Calculated properties

bare Ir(111), surface Ir atom (bonded to 9 Ir, and to Cl and Hf of the adsorbate; 0.1 Å above the adsorbate-free surface's top heavy atom) beside the adsorbed product of the step HfCl4 → HfCl3* + Cl*, coverage 0.98 per nm²
functional: RPBE ΔSCF on r2SCAN+rVV10 geometries
remark: its lab check passed, but had no case like this; the product may have lower forms
Ir 4f7/2 BE (vs. EF, one-point calibration to experiment): 60.46 eV
ΔEB(Ir 4f7/2) relative to the substrate line: -0.34 eV